DFT results

When a thin (10-10)-oriented layer of Zr<sub>2</sub>HfC<sub>3</sub> (approx. thickness: 11 Å, orientation: {211} (parent cubic basis), substitution: Ge for outermost C) is calculated with v2-sregTM, the density of electronic states g(E) within roughly 0.2 eV on either side of the Fermi level is 0.264 states/eV per atom. We ran mBEEF on InRu<sub>4</sub>Sc<sub>5</sub>(110) in P4/mmm, tetragonal (9.1 Å slab) and found that its density of electronic states g(E) within roughly 0.2 eV on either side of the Fermi level is 0.723 states/eV per atom. We ran DFT (PBEsol) on the (11-20) surface of Li3SmBi2 in P-3m1 (7.0 Å film) and found that its density of electronic states g(E) within roughly 0.2 eV on either side of the Fermi level is 1.938 states/eV per atom, its near-E<sub>F</sub> spin polarization is 76.17 % and its maximum atom-resolved spin moment is 5.625 μ_B. When AlMnSi(001) in P4/nmm, tetragonal (11.4 Å slab) is calculated with DFT (PBEsol), the density of electronic states g(E) within roughly 0.2 eV on either side of the Fermi level is 0.638 states/eV per atom, the near-E<sub>F</sub> spin polarization is -28.03 % and the maximum atom-resolved spin moment is 1.703 μ_B. When Al<sub>2</sub>Ni<sub>2</sub>Sc(100) in P4/nmm, tetragonal (3.8 Å slab) is calculated with vdW-DF-cx, the density of electronic states g(E) within roughly 0.2 eV on either side of the Fermi level is 0.698 states/eV per atom. We ran r²SCAN+SOC on the (100) surface of BaZn2AsSb in P4/nmm (4.8 Å film) and found that its density of electronic states g(E) within roughly 0.2 eV on either side of the Fermi level is 0.321 states/eV per atom. We ran WC on Rh<sub>3</sub>Ta(0001) in P6<sub>3</sub>/mmc, hexagonal (11.0 Å slab) and found that its density of electronic states g(E) within roughly 0.2 eV on either side of the Fermi level is 1.163 states/eV per atom. When the (110) surface of Ti2WAl in P4/mmm (9.1 Å film) is calculated with hybrid DFT (HSE06), the density of electronic states g(E) within roughly 0.2 eV on either side of the Fermi level is 0.655 states/eV per atom. When InPdZr<sub>6</sub> in I4/mmm, tetragonal is calculated with WC, the density of electronic states g(E) within roughly 0.2 eV on either side of the Fermi level is 0.859 states/eV per atom. We ran hybrid DFT (HSE06) on Ga<sub>3</sub>PtRu<sub>2</sub>(101) in P4/mmm, tetragonal (8.6 Å slab) and found that its density of electronic states g(E) within roughly 0.2 eV on either side of the Fermi level is 0.349 states/eV per atom. When the (001) surface of V2RhPd2 in I4/mmm (9.4 Å film) is calculated with vdW-DF3-opt1, the density of electronic states g(E) within roughly 0.2 eV on either side of the Fermi level is 0.747 states/eV per atom. We ran DFT (r2SCAN) on Ag<sub>3</sub>Te(11-20) in P6<sub>3</sub>/mmc, hexagonal (9.2 Å slab) and found that its density of electronic states g(E) within roughly 0.2 eV on either side of the Fermi level is 0.240 states/eV per atom. We ran BEEF-vdW on InPtMg(100) in I4mm, tetragonal (8.7 Å slab) and found that its density of electronic states g(E) within roughly 0.2 eV on either side of the Fermi level is 0.364 states/eV per atom. When WTaS<sub>2</sub>Se<sub>2</sub> in Cm, monoclinic is calculated with HSE06+D3(BJ), the density of electronic states g(E) within roughly 0.2 eV on either side of the Fermi level is 0.310 states/eV per atom. When Ti6Sn2O in P-3m1 is calculated with DFT (PBEsol), the density of electronic states g(E) within roughly 0.2 eV on either side of the Fermi level is 0.988 states/eV per atom. When SnNiBa(110) in P2<sub>1</sub>3, cubic (9.7 Å slab) is calculated with hybrid DFT (HSE06), the density of electronic states g(E) within roughly 0.2 eV on either side of the Fermi level is 0.309 states/eV per atom. We ran AM05 on PtCuAl3 in P3m1 and found that its density of electronic states g(E) within roughly 0.2 eV on either side of the Fermi level is 0.200 states/eV per atom. When Pb<sub>2</sub>FeLiO<sub>6</sub>(001) in C2/c, monoclinic (8.5 Å slab) is calculated with DFT (PBEsol) (remark: not the ground state), the density of electronic states g(E) within roughly 0.2 eV on either side of the Fermi level is 0.244 states/eV per atom, the near-E<sub>F</sub> spin polarization is 22.34 % and the maximum atom-resolved spin moment is 2.711 μ_B. We ran HSE12s on a thin (11-20)-oriented layer of Fe<sub>2</sub>LaSi (with a thickness of about 8 Å, orientation given in the ordered crystal's own axes) and found that its density of electronic states g(E) within roughly 0.2 eV on either side of the Fermi level is 0.416 states/eV per atom, its near-E<sub>F</sub> spin polarization is -28.90 % and its maximum atom-resolved spin moment is 3.006 μ_B. We ran DFT (r2SCAN) on Zr<sub>3</sub>Sc<sub>2</sub>N<sub>4</sub>(10-10) in P-3m1, trigonal (11.1 Å slab) and found that its density of electronic states g(E) within roughly 0.2 eV on either side of the Fermi level is 0.445 states/eV per atom. We ran DFT (LDA) on OsRb<sub>2</sub>Cl<sub>4</sub>Br<sub>2</sub> in I4/mmm, tetragonal and found that its density of electronic states g(E) within roughly 0.2 eV on either side of the Fermi level is 0.625 states/eV per atom, its near-E<sub>F</sub> spin polarization is -95.42 % and its maximum atom-resolved spin moment is 1.408 μ_B. We ran vdW-DF-C09 on ZrTaSnSe6 in Cm and found that its density of electronic states g(E) within roughly 0.2 eV on either side of the Fermi level is 0.267 states/eV per atom. When FeLaO<sub>3</sub>(11-20) in R-3c, rhombohedral (5.4 Å slab) is calculated with DFT (PBEsol), the density of electronic states g(E) within roughly 0.2 eV on either side of the Fermi level is 0.528 states/eV per atom and the maximum atom-resolved spin moment is 2.801 μ_B. We ran hybrid DFT (HSE06) on AgPd<sub>2</sub>Sb(110) in Fm-3m, cubic (4.6 Å slab) and found that its density of electronic states g(E) within roughly 0.2 eV on either side of the Fermi level is 0.372 states/eV per atom. We ran DFT (PBEsol) on Cu3Au-type Ir<sub>3</sub>Ta and found that its density of electronic states g(E) within roughly 0.2 eV on either side of the Fermi level is 0.368 states/eV per atom and its Fermi-surface average of v<sub>F</sub> is 6.056 10⁵ m/s. When Cu<sub>2</sub>Pt(10-10) in P-3m1, trigonal (6.9 Å slab) is calculated with DFT (r2SCAN), the density of electronic states g(E) within roughly 0.2 eV on either side of the Fermi level is 0.545 states/eV per atom. When VBaN<sub>3</sub>(100) in Cmcm, orthorhombic (6.4 Å slab) is calculated with DFT (PBEsol), the density of electronic states g(E) within roughly 0.2 eV on either side of the Fermi level is 0.276 states/eV per atom and the near-E<sub>F</sub> spin polarization is 56.03 %. When a thin (110)-oriented layer of AuPdLaCa (~10 Å thick) is calculated with DFT (PBEsol), the density of electronic states g(E) within roughly 0.2 eV on either side of the Fermi level is 0.809 states/eV per atom. When VWO<sub>4</sub>(010) in Pmn2<sub>1</sub>, orthorhombic (9.4 Å slab) is calculated with DFT (PBEsol), the density of electronic states g(E) within roughly 0.2 eV on either side of the Fermi level is 0.359 states/eV per atom, the near-E<sub>F</sub> spin polarization is 55.27 % and the maximum atom-resolved spin moment is 1.346 μ_B. When an isolated sheet of W<sub>2</sub>NbS<sub>3</sub>Te<sub>3</sub> in Cm, monoclinic (3 ML) is calculated with TASK, the density of electronic states g(E) within roughly 0.2 eV on either side of the Fermi level is 0.368 states/eV per atom. When a thin (11-20)-oriented layer of NbCaB<sub>4</sub> (~8 Å thick) is calculated with hybrid DFT (HSE06), the density of electronic states g(E) within roughly 0.2 eV on either side of the Fermi level is 0.303 states/eV per atom. We ran hybrid DFT (HSE06) on CuIrTi<sub>4</sub>(110) in P4/mmm, tetragonal (8.5 Å slab) and found that its density of electronic states g(E) within roughly 0.2 eV on either side of the Fermi level is 0.547 states/eV per atom.